Computed values

Q: What does PBE0-D3(BJ)/SMD//B3LYP-D4 give for the wet-etch step in which OH⁻ breaks the Si-O bond of Si(OH)3-OH in water (microsolvated with 1 extra H2O, 1 mol·L⁻¹ etchant, associative (via adduct)) (remark: this method missed its lab check; with so few waters the separated reactants lie too high, so the etchant seems too reactive)?
A: The ΔG of the reactant complex vs. separated reactants (25 °C) is -29.8 kJ mol⁻¹, the Gibbs free energy of the first transition state (Si-O bond formation and H transfer) relative to the separated reactants at 25 °C is 23.3 kJ mol⁻¹, the free energy ΔG of the reaction intermediate referenced to infinitely separated reactants (adduct, 25 °C) is -8.3 kJ mol⁻¹, the ΔG(separated reactants → TS2) for Si–O bond cleavage with transfer of hydrogen at 25 °C is 23.1 kJ mol⁻¹ and the product-complex free energy at 25 °C, referenced to the free reactants is -28.7 kJ mol⁻¹.